Computed values

## Σ9 (114) twin boundary in B20 CoSi
r2SCAN + Landauer transport results
remark: this method missed its lab check on pure metals' clean boundaries; sensitive to the cell, as the crystal has few channels; may not be converged
spin-up RA product: 81.7 fΩ m²
AR_↓: 95.0 fΩ m²

## CoAl (cobalt monoaluminide) in Pm-3m, cubic, free-standing [110] nanowire (d = 1.74 nm), modeled as a periodic Al42Co42 cell of 84 atoms
PBEsol results
fractional coordination loss 1 − ⟨Z⟩/Z_bulk of the ideal cut (neighbors within 2.93 Å): 15 %
fraction of atoms with CN < CN_bulk in the ideal bulk-truncated structure: 48 %